Calculated properties

## NbSnS4 (niobium tin sulfide), free-standing 2D crystal
DFT-PBE results
work function Φ: 5.68 eV

## Ge3SSe5, free-standing 2D crystal
DFT (LDA) results
remark: doubtful
work function Φ: 5.71 eV

## WTaS4, sheet
revPBE results
work function Φ: 5.74 eV

## CrNbS4 (chromium niobium sulfide), free-standing 2D crystal, cell parameters taken from CrNbSe4
DFT (LDA) results
work function Φ: 5.82 eV

## SnGaSbTe4, sheet
HSE03 results
remark: doubtful: the step to a band edge, which was taken from another method's bands, may not hold here
work function Φ: 5.01 eV

## HfSnSe4, sheet
DFT-PBE results
work function Φ: 5.75 eV

## WMoTe4, sheet, +2.4% biaxial strain in its plane
DFT-PBEsol results
work function Φ: 4.61 eV

## Fe2AsI, sheet
PW91 results
remark: doubtful
work function Φ: 5.08 eV

## ZrSnSe4 (zirconium tin selenide), free-standing 2D crystal, biaxially strained in plane by +3%
PBE+rVV10L results
work function Φ: 6.11 eV

## SnMoS2Se2, free-standing 2D crystal
DFT (LDA) results
work function Φ: 5.60 eV

## Re3S5Se, free-standing 2D crystal, cell parameters taken from W3S5Se
DFT-PBEsol results
remark: doubtful
work function Φ: 4.29 eV

## FeVS2Te2, free-standing 2D crystal
DFT-PBEsol results
remark: doubtful
work function Φ: 4.17 eV

## ScInNb2S4Se4, free-standing 2D crystal
DFT-PBE results
remark: doubtful
work function Φ: 5.53 eV

## NbS2 (niobium sulfide), free-standing 2D crystal
DFT-PBEsol results
work function Φ: 6.08 eV

## MnOBr, free-standing 2D crystal
DFT-PBEsol results
work function Φ: 5.56 eV

## TiSTe, sheet, +1% biaxial strain in its plane
PBE+SOC results
work function Φ: 5.02 eV

## TiSnS4 (titanium tin sulfide), free-standing 2D crystal, biaxially strained in plane by -3%
revPBE results
remark: doubtful
work function Φ: 6.07 eV

## VSnSe4 (vanadium tin selenide), free-standing 2D crystal
optB86b-vdW results
work function Φ: 5.65 eV

## Ge4S4Te3Se, free-standing 2D crystal
DFT-PBEsol results
remark: doubtful
work function Φ: 4.54 eV

## TaSeS, free-standing 2D crystal
DFT-PBEsol results
remark: doubtful
work function Φ: 5.62 eV

## WHfTe4 (tungsten hafnium telluride), free-standing 2D crystal, biaxially strained in plane by +0.5%
DFT-PBE results
work function Φ: 5.04 eV

## ZrTiSb2Br2, free-standing 2D crystal
DFT-PBE results
work function Φ: 4.65 eV

## WMoReS6 (tungsten molybdenum rhenium sulfide), free-standing 2D crystal, -1.2% in-plane uniaxial strain perpendicular to the shortest lattice vector
DFT-PBEsol results
work function Φ: 4.13 eV

## TaSnSe4 (tantalum tin selenide), free-standing 2D crystal, biaxially strained in plane by +2%
DFT-PBE results
work function Φ: 5.43 eV